First-principles data

[LAK on r2SCAN geometries] a-InGaZnO4 (low density, 4.75 g/cc), 24 Zn atoms, quenched sample no. 4, free of defects (remark: such values missed their lab check; a learned potential made the glass): site-averaged absolute value of C_Q for ⁶⁷Zn (all Zn sites) = 27.4 MHz, mean zinc-67 quadrupolar coupling magnitude C_Q for the 22 atoms with 4 oxygen nearest neighbours = 25.4 MHz